First-principles data

single S-for-Cu substitution in the uppermost atomic plane of Cu(111) by rev-vdW-DF2 -> height of S above the clean surface's top atoms 0.17 Å, displacement of S from the lattice site 0.20 Å, distance from S to the nearest Cu 2.49 Å, Bader charge of S -0.66 e, largest displacement of a host atom 0.04 Å
solid HfF₄ in C2/c, etch reaction HfF4(s) + C2H6(g) → HfF3(C2H5)(g) + HF(g) by r2SCAN+rVV10 -> overall reaction energy per atom removed 5.07 eV
an antiparallel bilayer of PtSe2 on ZrS2 in AbC AcB stacking, sites lettered from the bottom, anions in capitals, strained to a common lattice by rev-vdW-DF2 with spin-orbit coupling (remark: not checked against measurements) -> valence band maximum relative to the vacuum above (at Γ) -5.614 eV, share of the valence band maximum on layer 1 from the bottom 0.00 %, share of the valence band maximum on layer 2 from the bottom 100 %, conduction band minimum relative to the vacuum above (at M) -5.429 eV, share of the conduction band minimum on layer 1 from the bottom 99 %, share of the conduction band minimum on layer 2 from the bottom 1 %
[CeCl₂(OH)(H₂O)₅] (solvent: water), dodecahedral, doublet by B3LYP-D4/C-PCM with no outer waters -> shortest bond length from Ce to Cl 2.845 Å, longest bond length from Ce to Cl 3.020 Å, bond length from Ce to hydroxide 2.243 Å, shortest bond length from Ce to water 2.618 Å, longest bond length from Ce to water 2.674 Å
aqueous Si–N bond cleavage in Si(OH)₃-N(SiH₃)₂ (Si3N4 cluster model) by H2O with the assistance of H₂SO₄, 3 extra explicit H2O, [preassociated etchant] = 1 M, associative mechanism by LC-ωPBE-D3(BJ)/SMD//B3LYP-D4 (remark: this method missed its lab check) -> Gibbs energy of the reactant complex relative to the separated reactants (25 °C) 16.6 kJ/mol, Gibbs energy of the first transition state relative to the separated reactants (Si-O forms, 25 °C) 51.7 kJ/mol, Gibbs energy of the first intermediate relative to the separated reactants (adduct, 25 °C) 37.1 kJ/mol, Gibbs energy of the second transition state relative to the separated reactants (H transfer, 25 °C) 44.4 kJ/mol, Gibbs energy of the second intermediate relative to the separated reactants (adduct, 25 °C) 46.5 kJ/mol, Gibbs energy of the third transition state relative to the separated reactants (Si-N breaks, 25 °C) 50.7 kJ/mol
α-Al₂O₃ in R3̄c, no. 167, Rh replacing Al, most stable configuration of each charge state by HSE06 (remark: not checked against measurements) -> relaxation volume (charge -1, Fermi level at the valence band top) 9.4 Å³, relaxation volume (charge -1, Fermi level at the conduction band bottom) 1.2 Å³
amorphous In-Zn mixed oxide with a molar In-to-Zn ratio of 1:3, In atom (bonded to 4 O; to 5 O without the defect; 2.16 Å from the defect) at an O vacancy holding two H (charge +2; as one H on metal and a hydroxyl; the missing O was bonded to 3 In and 1 Zn; nearest metals Zn at 2.1 Å, In at 2.1 Å, In at 2.2 Å, In at 2.7 Å and Zn at 2.8 Å) by HSE06 on r2SCAN geometries (remark: such values missed their lab check, which had only other elements; a learned potential made the glass) -> quadrupole coupling C_Q of ¹¹⁵In -293 MHz
substitutional sodium on an tantalum site in a-Ru₅₀Ta₅₀, sample mean, one value per site by RPBE on r2SCAN geometries (remark: not checked against measurements; a learned potential made the glass; only 2 sites gave a value) -> substitution energy (against bulk Na and bulk Ta) 2.70 eV
diamond (C), F substitutional, N↑ − N↓ equivalent to 0 μB at q = +1 and 1 μB at q = 0 by HSE06 (remark: other motions may carry the capture; such barriers missed their lab check, and real ones can be far lower) -> Marcus capture barrier (hole capture at charge 0) 1.32 eV
isolated neutral Se–Ir atom pair, most stable electronic state found, E = 0 for the dissociated atoms by scalar-relativistic ωB97M-V (remark: not checked against measurements) -> interaction energy (0.8 Å apart) 539.8 eV, interaction energy (0.9 Å apart) 331.9 eV, interaction energy (1 Å apart) 206.7 eV
α-quartz SiO2(0001) with 9.7 geminal silanols per nm², C atom (bonded to 3 H and C; one of 3 alike) of intact adsorbed AlEt3, coverage 0.70 per nm² by HSE06 ΔSCF on r2SCAN+rVV10 geometries (remark: its lab check passed, but had no case like this) -> core-level C 1s binding energy (from the vacuum level of the adsorbate-free surface, calibrated to one measured line) 289.47 eV
isolated neutral Zn–Pt atom pair, CM-frame energies, classical scattering off the repulsive wall of the lowest electronic state found by scalar-relativistic CCSD(T) (remark: not checked against measurements) -> momentum-transfer cross section (at 100 eV) 4.54 Å²
CH₃C(C)CHC(CH₃)CHO* on Ru(101̄1) by optB88-vdW//rev-vdW-DF2 (remark: the same calculation in rev-vdW-DF2 missed its lab check) -> formation energy (against CH4(g), H2O(g) and H2(g)) 4.49 eV
metal-to-metal interface of fcc Ir(001) with an interfacial O dose of 15.2 × 10¹⁴ at/cm², stack given from the bottom upwards, close-packed rows aligned by LAK + Landauer transport (remark: the same calculation in r2SCAN missed its lab check on sharp joins of pure metals; an idealized interface; a lower structure may exist) -> specific resistance 1.07 fΩ m², mean electron reflection probability 67.9 %, Landauer conductance per area 0.6366 ×10¹⁵ S/m²
wurtzite AlN with Sc on 25% of the cation sites, (0001) film at +3% biaxial strain, one quasi-random Al36Sc12N48 cell, single domain by r2SCAN+rVV10 (remark: not checked against measurements) -> elastic constant C11 300 GPa, elastic constant C12 124 GPa, elastic constant C13 125 GPa, elastic constant C33 175 GPa, elastic constant C44 126 GPa
InGaZnO4 in P2/m, Ga on Zn's site next to interstitial O, Ga and Zn ordered in rows, charge 0, spin 1/2, about C1 symmetry, nucleus: In with 6 O at 2.15 to 2.23 Å, 3.49 Å from the atom with the most spin by PBEsol on HSE06 geometries (remark: this charge is never the stable one; the isotropic part lacks core polarization) -> isotropic ¹¹⁵In hyperfine coupling a 2.24 MHz, axial ¹¹⁵In hyperfine coupling b (A∥ = a + 2b) 0.31 MHz
β-Si₃N₄(0001) substrate with reactive-site densities of 6.0 NH₂/nm² and 6.0 NH/nm², reaction N-H* + SiH(NMe2)3 → N-SiH(NMe2)2* + HNMe2 (first ligand exchange), 1.50 nm² slab cell by HSE06-D3(BJ)//r2SCAN+rVV10 (remark: r2SCAN+rVV10 missed its lab check on barriers) -> activation barrier (from the adsorbed state) 1.47 eV, transition-state energy (relative to the separated reactants) 0.80 eV, reverse barrier (from the adsorbed products) 1.78 eV, overall barrier (largest rise from any state to a later one, desorption included) 1.47 eV
AlN in P6₃mc, no. 186, (101̄0) cleavage through a layer of interstitial H, WZ phase, H coverage of the plane 6.47 nm⁻² = 1 per 1×1 surface cell, cell charge q = 0, interlayer distance at the cut 1.79 Å, both surfaces Al–N terminated by PBEsol on rescaled r2SCAN geometries (remark: not checked against measurements; may depend on the slab's thickness) -> change in the relaxed work of separation per H atom (its segregation energy from the crystal to the new surface, negative if it embrittles) -2.85 eV, relative change in the relaxed work of separation (from the pure crystal's) -62.8 %, relaxed work of separation (both faces together) 1.746 J/m²
a free-standing (001) film of 6 cation layers cut from monoclinic (P21/c) HfO2, bare by r2SCAN+rVV10 (remark: not checked against measurements) -> effective coordination number in cation layer 1 (counted from the surface, mean of both faces) 4.9, effective coordination number in cation layer 2 (counted from the surface, mean of both faces) 6.3, effective coordination number in cation layer 3 (counted from the surface, mean of both faces) 6.6
gas-phase reaction Al(NMe2) → Al + NMe2 by ωB97M(2)//PBE0-D3(BJ) (remark: not checked against measurements) -> bond dissociation enthalpy at 298 K 375.0 kJ/mol
rutile TiO2 with 1 Sn for Ti in 8 formula units, (110) film clamped to the lattice of SnO2, space group Cm, the ideal rutile cell's axes a ≤ b, single domain at 0 K and fixed strain by r2SCAN+rVV10 with PBEsol's Born charges and ε∞ (remark: this method missed its lab check; the cell is polar, so this may be a frozen ferroelectric's response; undoped rutile TiO2 comes out much too soft) -> permittivity between fields of ±1 MV/cm (normal to the film) 71.5, polarization induced by 1 MV/cm (normal to the film) 6.24 μC/cm², energy density stored at 1 MV/cm (normal to the film) 3.05 J/cm³
alpha-AlF3 in R-3c, interstitial Cr by DD-RSH-CAM (remark: a lower state may be missing; this method missed its lab check on levels) -> zero phonon line (hole capture at charge +1) 9.15 eV, relaxation energy (hole capture at charge +1) 1.71 eV, mean phonon energy (hole capture at charge +1) 66 meV, lower bound on the Huang Rhys factor (hole capture at charge +1) 26.1, classical barrier to nonradiative capture (hole capture at charge +1) 8.06 eV, emission peak if radiative (hole capture at charge +1) 7.44 eV
one Ag atom on defect-free freestanding single-layer 1H-MoSe₂ by RPBE on r2SCAN+rVV10 geometries (remark: the same calculation in r2SCAN+rVV10 missed its lab check) -> binding energy (at its deepest site, against the free atom, positive if bound) 0.16 eV, energy relative to the free atom (at the transition state for passing through) 4.57 eV
(224̄3) twin grain boundary in WC-structured WC by RPBE (remark: not checked against measurements) -> grain boundary energy 3.921 J/m²